BaYAgTe3 (No. 63) | AMSET (on HSE06's bands) | photodiode electron mobility μn: 26.8 cm²/Vs | μp in the photodiode: 49.2 cm²/Vs
MAX-phase Hf2SnN | DFT-LDA | cell volume per atom: 16 Å³/atom
orthorhombic barium disilicide (No. 62) | AMSET (on r²SCAN's bands) | photodiode electron mobility μn: 34.1 cm²/Vs | μp in the photodiode: 32.8 cm²/Vs
Mg6NiTe2 (P-62m) | r²SCAN+rVV10 | total magnetic moment per atom: 0.0 Bohr magnetons per atom
Ag2SiO3 (P212121) | DFT (PBEsol) | density: 6.13 g/cc | formation energy with respect to competing phases: 54 meV per atom [experiment: density 6070 kg/m³ (orthorhombic)]
Mg2CdZnSe4 (I-42m), (110) surface | r²SCAN+rVV10 | specific surface energy: 0.6 J m-2
brunogeierite (iron orthogermanate) | r²SCAN+U with independent particles and r²SCAN+U's gap, where absorption reaches 1 per μm (remark: 1.14 eV above the gap) | E(α = 1 μm⁻¹): 2.79 eV
ordered CuGa0.5Al0.5S2 (No. 82) | HSE06 hybrid DFT | calculated minimum direct band gap: 2.61 eV | calculated energy gap including spin-orbit interaction: 2.60 eV | density: 3.88 g/cc | formation energy with respect to competing phases: 1 meV per atom
ordered Hf0.5Zr0.5O2 (No. 115) | crystal optics for second-harmonic generation (r²SCAN's bands, shifted to HSE06's gap) | minimum phase-matchable second-harmonic wavelength λSH: 299 nm | refractive-index anisotropy at 1064 nm: 0.108 | walk-off angle along the optimal phase-matching direction at 1064 nm: 2.9 deg
Rb2TeF7 (No. 15) | r2SCAN meta-GGA | bulk elastic modulus: 12 GPa
W6Mo (No. 148) | r2SCAN meta-GGA | bulk elastic modulus: 313 GPa
pre-perovskite PTO | r2SCAN meta-GGA | E_form: -2.5 eV per atom [experiment: PbTiO3 (P4mm): formation enthalpy -1195 kJ/mol (298 K)]
Al2CS (No. 166) | HSE06 hybrid DFT | calculated minimum direct band gap: 2.96 eV
η-AuSn4 (Ccce) | derived from Eliashberg theory (on r²SCAN's linear response, with PBEsol's spin-orbit correction) | Jd (clean limit): 19.1 MA/cm²
Th5Ge4Te (Immm) | r²SCAN+rVV10 | current spin polarisation (positive for majority spin): 0.00 % | root-mean-square band velocity at EF: 5.17 10⁵ m/s | lowest plasma frequency ωp along any direction: 2.35 eV | resistivity–mean free path product: 26.6 10⁻¹⁶ Ω m² | ρλ figure of merit along the optimum axis: 19.7 10⁻¹⁶ Ω m² | resistivity–mean free path product along the least favorable axis: 44.1 10⁻¹⁶ Ω m²
Sc2SbS (No. 62) | r²SCAN, from the Fermi surface | ⟨ħω_p⟩: 2.25 eV
Cu2SnSe2S (No. 36) | r2SCAN meta-GGA | bulk elastic modulus: 65 GPa
Li2NiO2F (No. 12) | r²SCANh | calculated Eg: 1.9 eV
1T'-tantalum ditelluride (No. 12) | r²SCAN+D4 | bulk elastic modulus: 37 GPa
Ca3Ac2Sn4 (P21/c) | r2SCAN meta-GGA | cell volume per atom: 33 Å³/atom
TmNi6Si4 (No. 187) | r2SCAN meta-GGA | cell volume per atom: 12 Å³/atom
Cu2ZnSiTe4 (I-4) | AMSET without the carriers' screening of phonons (r²SCAN's bands fitted to HSE06's, with spin-orbit coupling) | electron mobility at 300 K (AMSET): 477 cm²/Vs | (S²σ)_max (n-type, T = 300 K, AMSET): 14.1 μW/(cm K²) | thermoelectric power from AMSET for 10¹⁹ electrons/cm³ at 300 K: -208 μV/K | peak dimensionless figure of merit for electron carriers at 300 K with an assumed phonon thermal conductivity κph: 0.35 | μe (AMSET, 300 K, second-best axis): 507 cm²/Vs | inverse electron lifetime due to polar phonons in the impurity-free crystal at 300 K: 10.1 per ps
Li4SrP2 (No. 166) | HSE06+D3 | calculated minimum direct band gap: 2.56 eV | calculated energy gap including spin-orbit interaction: 1.55 eV | density: 2.59 g/cc | formation energy with respect to competing phases: -8 meV per atom
Ta2BS (No. 194) | r2SCAN meta-GGA | hyperbolic bandwidth: 0.00 eV | C* (CIE L*C*h): 8 | lightness in CIE L*a*b* colour space: 72.7 | colour coordinate a*: 5 | colour coordinate b*: 6 | minimum plasma frequency over polarization directions: 4.27 eV